Calculated properties

AlN, Mg dopant on an Al site complexed with the H interstitial, charge +1, spin 1/2, about Cs symmetry, nucleus: N with 4 Al at 1.88 to 1.90 Å, 2.93 Å from the atom with the most spin / HSE06 / a_iso(¹⁴N) 2.48 MHz / dipolar hyperfine coupling T of ¹⁴N (A∥ = A_iso + 2T) 3.55 MHz / ¹⁴N quadrupole coupling constant e²qQ/h 0.46 MHz / ηQ 0.04 / ∫(ρ↑ − ρ↓) dV over the atom's Voronoi cell 0.063 electrons / atomic s spin population ρs (PAW sphere) 0.002 electrons